{"formula": "TiWP2", "sg": "P-3m1", "case": "(10-10) surface, 11.0 Å film", "xc": "TM", "remark": "doubtful: it includes the strain energy of another functional's geometry", "E_surf [J/m2]": 2.0}
{"formula": "Sr2NiGe (11-20)", "sg": "R3m", "case": "8.4 Å thick layer", "xc": "HSEsol", "remark": "doubtful: it includes the strain energy of another functional's geometry", "E_surf [J/m2]": 0.7}
{"formula": "NbMo4", "sg": "I4/m", "case": "(100) surface, 3.5 Å film", "xc": "SCAN+rVV10", "remark": "doubtful: it includes the strain energy of another functional's geometry", "E_surf [J/m2]": 3.3}
{"formula": "ScRuNiZn (1 1 0)", "sg": "F-43m", "case": "4.3 Å thick layer", "xc": "HSE", "remark": "doubtful: it includes the strain energy of another functional's geometry", "E_surf [J/m2]": 1.6}